Calculated properties

Within r2SCAN+rVV10 + harmonic transition-state theory on rescaled rev-vdW-DF2 geometries and vibrations, F migration at Rh(111) (toward the bulk) (the most weakly bound atom of an adsorbed layer of 5.3 F atoms/nm² (3 per cell), with the others left on the surface, from its most stable site on the surface to that 2.15 to 4.3 Å deep) (remark: not checked against measurements; the slab may have a lower magnetic state; a lower route may have been missed) is found to have a log₁₀ k (T = 200 °C, k in s⁻¹) of -51.0, a log₁₀ k (T = 300 °C, k in s⁻¹) of -40.0 and a log₁₀ k (T = 400 °C, k in s⁻¹) of -32.3.

Within rev-vdW-DF2 + harmonic transition-state theory, nitrogen outdiffusion at the ruthenium (10-11) surface (1.5 nitrogen atoms per square nanometer, reaching the best surface site from the best buried site no deeper than 2.15 Å) (remark: this method missed its lab check) is found to have a log₁₀ k (T = 200 °C, k in s⁻¹) of 11.3, a log₁₀ k (T = 300 °C, k in s⁻¹) of 11.7 and a log₁₀ k (T = 400 °C, k in s⁻¹) of 11.9.

Within transition-state theory on r2SCAN+rVV10, the reaction W-O + H2O → W-OH + H-O of one molecule with one W-O bond in glassy WO3 (one site picked for a low-lying product, d(W–O) = 1.84 Å, ∠W–O–W = 122°, attacked W bound to 4 O, leaving O to 2 W) (remark: not checked against measurements; a learned potential made the glass; other bonds change too; its cells are open ones, with large voids; may be several orders of magnitude too high; the search is unsure in glasses with a metal; no tunnelling or back reaction) is found to have a log10 rate coefficient (s⁻¹, molecule already at the bond, 25 °C) of 5.3 and a log10 of the reaction rate per bond in s⁻¹ at 25 °C, in equilibrium with the gas at 1 bar of 5.2.

Within r2SCAN+rVV10 + harmonic transition-state theory on rescaled rev-vdW-DF2 geometries and vibrations, inward migration of fluorine at the Si/Ti-terminated (210) surface of TiSi (axes b < c < a, 1.0 F atoms/nm², from its most stable site up to 2.15 Å deep to that 2.15 to 4.3 Å deep) (remark: not checked against measurements; a host atom moved far off its site; the saddle leads to a state with a displaced host atom) is found to have a log₁₀ k (T = 200 °C, k in s⁻¹) of 0.4, a log₁₀ k (T = 300 °C, k in s⁻¹) of 2.5 and a log₁₀ k (T = 400 °C, k in s⁻¹) of 4.0.

The reaction B-N + CH3OH → B-OCH3 + H-N of one molecule with one B-N bond in a-SiBCN (8 at.% H, Si28B24N54C8H10 supercell) (one typical site, d(B–N) = 1.43 Å, attacked B bound to 2 N + 1 C, leaving N to 2 B + 1 Si, ∠(attacked–leaving–neighbor) = 107°, 120°) was studied in transition-state theory on r2SCAN+rVV10 (remark: not checked against measurements; the glass is a bond-switching model; other bonds change too; this glass's gap and easiest reactions may be those of defects; the highest of 2 saddles; the H passes by way of another atom; the attacked bond doesn't fully break; no tunnelling or back reaction), where its log10 rate coefficient (s⁻¹, molecule already at the bond, 400 °C) equals -2.5, its log10 of the reaction rate per bond in s⁻¹ at 400 °C, in equilibrium with the gas at 1 bar equals -3.6, its log10 rate coefficient (s⁻¹, molecule already at the bond, 900 °C) equals 3.0 and its log10 of the reaction rate per bond in s⁻¹ at 900 °C, in equilibrium with the gas at 1 bar equals -0.7.

Within rev-vdW-DF2 + harmonic transition-state theory, outward diffusion of N at the W(100) surface (1.2 N atoms/nm², from its most stable site 2.15 to 4.3 Å deep to that up to 2.15 Å deep) (remark: this method missed its lab check) is found to have a log₁₀ k (T = 200 °C, k in s⁻¹) of 4.8, a log₁₀ k (T = 300 °C, k in s⁻¹) of 6.3 and a log₁₀ k (T = 400 °C, k in s⁻¹) of 7.3.

Within rev-vdW-DF2 + harmonic transition-state theory, inward diffusion of O at the Si-terminated hexagonal MoSi2(10-11) surface (the most weakly bound atom of an adsorbed layer of 5.6 O atoms/nm² (4 per cell), with the others left on the surface, from its most stable site on the surface to that up to 2.15 Å deep) (remark: not checked against measurements; rough, as the saddle is mainly a motion of other atoms; the saddle leads to a state with a displaced host atom) is found to have a log₁₀ k (T = 200 °C, k in s⁻¹) of -8.3, a log₁₀ k (T = 300 °C, k in s⁻¹) of -4.5 and a log₁₀ k (T = 400 °C, k in s⁻¹) of -1.9.

Within RPBE + harmonic transition-state theory on rescaled rev-vdW-DF2 geometries and vibrations, inward migration of oxygen at the Ni/Si-terminated (010) surface of NiSi (b<a<c, 1.7 O/nm², from the preferred site on the surface down to the preferred site no deeper than 2.15 Å) (remark: not checked against measurements; a whole plane shifted sideways, so it may depend on the slab's size; a lower route may have been missed; rough, as the saddle is mainly a motion of other atoms) is found to have a log₁₀ k (T = 200 °C, k in s⁻¹) of -24.8, a log₁₀ k (T = 300 °C, k in s⁻¹) of -18.2 and a log₁₀ k (T = 400 °C, k in s⁻¹) of -13.6.

Within BEEF-vdW + harmonic transition-state theory on rescaled rev-vdW-DF2 geometries and vibrations, inward diffusion of C at the Al-terminated γ-TiAl(110) surface (indices of the four-atom cell, 1.5 C atoms/nm², from its most stable site up to 2.15 Å deep to that 2.15 to 5 Å deep) (remark: not checked against measurements; a whole plane shifted sideways, so it may depend on the slab's size) is found to have a log₁₀ k (T = 200 °C, k in s⁻¹) of -13.1, a log₁₀ k (T = 300 °C, k in s⁻¹) of -8.5 and a log₁₀ k (T = 400 °C, k in s⁻¹) of -5.2.

Within transition-state theory on r2SCAN+rVV10, the reaction P=O + H2 → P(H)-OH of one molecule with one P=O bond in Si28B6P4O75 model of BPSG with three B and two P for every 14 Si (one typical 1.45 Å bond, attacked P center with r_P–O = 1.45/1.56/1.56/1.58 Å, O of P=O coordinated by 1 P) (remark: not checked against measurements; the glass is a bond-switching model; may be several orders of magnitude too high; no tunnelling or back reaction) is found to have a log10 rate coefficient (s⁻¹, molecule already at the bond, 25 °C) of -18.3 and a log10 of the reaction rate per bond in s⁻¹ at 25 °C, in equilibrium with the gas at 1 bar of -30.6.

out-diffusion of H toward the ferromagnetic Ni(111) surface (10.5×10¹⁴ H atoms/cm² adlayer (5 per cell), weakest-bound atom, others on the surface, most stable site 2.15–4.3 Å deep → most stable site ≤ 2.15 Å deep, no tunneling correction) was studied in RPBE + harmonic transition-state theory on rescaled rev-vdW-DF2 geometries and vibrations (remark: not checked against measurements), where its log₁₀ k (T = 200 °C, k in s⁻¹) equals 7.8, its log₁₀ k (T = 300 °C, k in s⁻¹) equals 8.8 and its log₁₀ k (T = 400 °C, k in s⁻¹) equals 9.4.

inward nitrogen diffusion at Al3Ti(110) (Al-terminated) (most weakly bound N adatom at a coverage of 5.7 atoms/nm² (4 per cell), the rest remaining adsorbed, from its most stable surface site to its most stable subsurface site within 2.15 Å of the surface) was studied in r2SCAN+rVV10 + harmonic transition-state theory on rescaled rev-vdW-DF2 geometries and vibrations (remark: not checked against measurements), where its log₁₀ k (T = 200 °C, k in s⁻¹) equals 7.7, its log₁₀ k (T = 300 °C, k in s⁻¹) equals 8.6 and its log₁₀ k (T = 400 °C, k in s⁻¹) equals 9.2.

B out-diffusion at the stepped Ir(211) surface (1.4 B atoms/nm², from the lowest-energy site at a depth of 2.15–4.3 Å to the lowest-energy site within 2.15 Å below the surface) was studied in BEEF-vdW + harmonic transition-state theory on rescaled rev-vdW-DF2 geometries and vibrations (remark: not checked against measurements), where its log₁₀ k (T = 200 °C, k in s⁻¹) equals -5.1, its log₁₀ k (T = 300 °C, k in s⁻¹) equals -1.9 and its log₁₀ k (T = 400 °C, k in s⁻¹) equals 0.4.

migration of the O atom from a deeper site toward the Si-terminated (021) surface of ZrSi2 (axes c < a < b, the most weakly bound atom of an adsorbed layer of 9.8 O atoms/nm² (6 per cell), with the others left on the surface, from its most stable site up to 2.58 Å deep to that on the surface) was studied in BEEF-vdW + harmonic transition-state theory on rescaled rev-vdW-DF2 geometries and vibrations (remark: not checked against measurements; metastable, as a structure with a displaced host atom lies lower; magnetic, but relaxed without spin), where its log₁₀ k (T = 200 °C, k in s⁻¹) equals 10.0, its log₁₀ k (T = 300 °C, k in s⁻¹) equals 10.5 and its log₁₀ k (T = 400 °C, k in s⁻¹) equals 10.9.

Within transition-state theory on r2SCAN+rVV10, the reaction As-As + HCl → As-Cl + H-As of one molecule with one As-As bond in glassy As2Se3 (at one typical 2.52 Å bond, attacked As bonded to 2 Se and 1 As, leaving As bonded to 2 Se and 1 As at 93° and 106° to the bond) (remark: not checked against measurements; a learned potential made the glass; other bonds change too; may be several orders of magnitude too high; the highest of 4 saddles; rough, as the saddle's unstable mode wasn't resolved; no tunnelling or back reaction) is found to have a log10 rate coefficient (s⁻¹, molecule already at the bond, 25 °C) of -16.4 and a log10 of the reaction rate per bond in s⁻¹ at 25 °C, in equilibrium with the gas at 1 bar of -19.4.

migration of the O atom from a deeper site toward the Al-terminated (100) surface of NiAl (1.5 oxygen atoms per square nanometer, reaching the best surface site from the best buried site no deeper than 2.15 Å) was studied in r2SCAN+rVV10 + harmonic transition-state theory on rescaled rev-vdW-DF2 geometries and vibrations (remark: not checked against measurements; run without spin, though it may be magnetic), where its log₁₀ k (T = 200 °C, k in s⁻¹) equals 7.1, its log₁₀ k (T = 300 °C, k in s⁻¹) equals 8.1 and its log₁₀ k (T = 400 °C, k in s⁻¹) equals 8.9.

N migration at Cu(100) (toward the bulk) (most weakly bound N adatom at a coverage of 5.1 atoms/nm² (3 per cell), the rest remaining adsorbed, from its most stable surface site to its most stable subsurface site within 2.15 Å of the surface) was studied in r2SCAN+rVV10 + harmonic transition-state theory on rescaled rev-vdW-DF2 geometries and vibrations (remark: not checked against measurements; metastable, as a structure with two adatoms bonded lies lower), where its log₁₀ k (T = 200 °C, k in s⁻¹) equals -2.7, its log₁₀ k (T = 300 °C, k in s⁻¹) equals 0.0 and its log₁₀ k (T = 400 °C, k in s⁻¹) equals 1.9.

outward diffusion of nitrogen at the Si/Ti-terminated C54-TiSi2(131) surface (axes a < b < c, the most weakly bound atom of an adsorbed layer of 9.5 N atoms/nm² (7 per cell), with the others left on the surface, from its most stable site up to 2.15 Å deep to that on the surface) was studied in BEEF-vdW + harmonic transition-state theory on rescaled rev-vdW-DF2 geometries and vibrations (remark: not checked against measurements; the layer reconstructs the surface, and other reconstructions may be lower; a lower route may have been missed), where its log₁₀ k (T = 200 °C, k in s⁻¹) equals -9.0, its log₁₀ k (T = 300 °C, k in s⁻¹) equals -5.2 and its log₁₀ k (T = 400 °C, k in s⁻¹) equals -2.4.

The reaction Si-OH + CH3OH → Si-OCH3 + H2O of one molecule with one Si-OH bond in Si36O75H6 model of amorphous SiO2 with a 1:6 OH-to-Si ratio (breaking one 1.62 Å bond picked to give a low-energy product, where the target Si has 4 bonds to O and the outgoing O has 1 to H and 1 to Si, meeting at 115°) was studied in transition-state theory on r2SCAN+rVV10 (remark: not checked against measurements; the glass is a bond-switching model; may be several orders of magnitude too high; no tunnelling or back reaction), where its log10 rate coefficient (s⁻¹, molecule already at the bond, 25 °C) equals -15.2 and its log10 of the reaction rate per bond in s⁻¹ at 25 °C, in equilibrium with the gas at 1 bar equals -15.2.

Within BEEF-vdW + harmonic transition-state theory on rescaled rev-vdW-DF2 geometries and vibrations, inward diffusion of N at the Si-terminated MnP-type RhSi(011) surface (axes b < a < c, the most weakly bound atom of an adsorbed layer of 5.1 N atoms/nm² (4 per cell), with the others left on the surface, from its most stable site on the surface to that up to 2.15 Å deep) (remark: not checked against measurements; metastable, as a structure with another adatom moved lies lower; the saddle leads to a state with another adatom moved) is found to have a log₁₀ k (T = 200 °C, k in s⁻¹) of -4.2, a log₁₀ k (T = 300 °C, k in s⁻¹) of -1.2 and a log₁₀ k (T = 400 °C, k in s⁻¹) of 0.9.

The reaction Si-H + H2S → Si-SH + H2 of one molecule with one Si-H bond in hydrogenated amorphous silicon, with 10% H (modelled as H12Si108) (at one 1.5 Å bond picked for a low product, with the attacked Si bonded to 1 H and 3 Si, and the leaving H to 1 Si) was studied in transition-state theory on r2SCAN+rVV10 (remark: not checked against measurements; a learned potential made the glass; other bonds change too; may be several orders of magnitude too high; includes the molecule's move from another atom, where it may react more easily; no tunnelling or back reaction), where its log10 rate coefficient (s⁻¹, molecule already at the bond, 25 °C) equals -16.2.

Within transition-state theory on r2SCAN+rVV10, the reaction Si-O + NH3 → Si-NH2 + H-O of one molecule with one Si-O bond in glassy Zn2SiO4 (single site chosen for a low-energy product: bond length 1.65 Å, Si under attack bound to 4 O, departing O bound to 1 Si and 2 Zn with angles of 119° and 123° to that bond) (remark: not checked against measurements; a learned potential made the glass; other bonds change too; may be several orders of magnitude too high; the search is unsure in glasses with a metal; includes the molecule's move from another atom, where it may react more easily; rough, as the saddle's unstable mode wasn't resolved; no tunnelling or back reaction) is found to have a log10 rate coefficient (s⁻¹, molecule already at the bond, 25 °C) of 8.2.

Within transition-state theory on r2SCAN+rVV10, the reaction Ga-O + H2 → Ga-H + H-O of one molecule with one Ga-O bond in glassy Ga2O3 (for cleavage of one 1.78 Å bond chosen for its low transition- and final-state energies, with attack on Ga bound to 4 O and the leaving O bridging 2 Ga at 140°) (remark: not checked against measurements; a learned potential made the glass; may be several orders of magnitude too high; the search is unsure in glasses with a metal; reducing the cations instead may be far more favourable; the attacked bond doesn't fully break; no tunnelling or back reaction) is found to have a log10 rate coefficient (s⁻¹, molecule already at the bond, 25 °C) of 7.8 and a log10 of the reaction rate per bond in s⁻¹ at 25 °C, in equilibrium with the gas at 1 bar of -3.9.

The reaction Si-O + H2 → Si-H + H-O of one molecule with one Si-O bond in amorphous SiO2 (densified) (single typical site: bond length 1.63 Å, Si under attack with 4 O neighbors, departing O with 2 Si neighbors and a bond angle of 131°) was studied in transition-state theory on r2SCAN+rVV10 (remark: not checked against measurements; the glass is a bond-switching model; may be several orders of magnitude too high; a higher saddle may lie on the way; no tunnelling or back reaction), where its log10 rate coefficient (s⁻¹, molecule already at the bond, 25 °C) equals -33.4 and its log10 of the reaction rate per bond in s⁻¹ at 25 °C, in equilibrium with the gas at 1 bar equals -39.6.